Within r2SCAN+rVV10, BiY4PSe2 (P2/m, no. 10) is found to have an electric field gradient (EFG) Vzz at bismuth nuclei of 3.01 ×10²¹ V/m², a Bi-site field-gradient asymmetry parameter of 0.65, a magnitude of e²qQ/h at the Bi site of 30.8 MHz, a highest NQR transition frequency for Bi of 4.95 MHz, an electric field gradient (EFG) Vzz at phosphorus nuclei of 0.64 ×10²¹ V/m² and a P-site field-gradient asymmetry parameter of 0.75. ScMgTlTe3 (P21/m, no. 11) was studied in r2SCAN+rVV10, where its E_above_hull equals 55 meV/atom, its atomization energy per atom equals 3.66 eV atom⁻¹, its theoretical density equals 5.66 g cm⁻³ and its DFT+SOC formation energy equals -0.977 eV atom⁻¹. Sn3InAg4Sr2 (P-4m2, no. 115) was studied in r²SCAN, where its magnitude of e²qQ/h at the In site equals 137 MHz and its highest NQR transition frequency for In equals 22.9 MHz. Within r2SCAN+rVV10, PaTl2Cl7 (C2/c, no. 15) is found to have an E_form of -1.8 eV atom⁻¹. Within HSE06, CsAlVO(PO4)2·H2O (P21/c, no. 14) is found to have a magnitude of the largest V magnetic moment within atomic spheres of 0.72 Bohr magnetons and a magnitude of the largest O magnetic moment within atomic spheres of 0.11 Bohr magnetons. Within r2SCAN+rVV10, La4SbP2O (Cmcm, no. 63) is found to have a reflectance (λ = 450 nm) of 33 %, a reflectance (λ = 550 nm) of 33 %, a reflectance (λ = 633 nm) of 32 % and a reflectance (λ = 650 nm) of 31 %. Within r²SCAN, SnZnTb (P63/mmc, no. 194) is found to have an E_form of -0.7 eV atom⁻¹. GaTi3CN (P-3m1, no. 164) was studied in r²SCAN, where its average net Bader charge per Ti atom equals 1.59 e, its average net Bader charge per Ga atom equals -0.97 e, its average net Bader charge per C atom equals -1.95 e and its average net Bader charge per N atom equals -1.87 e.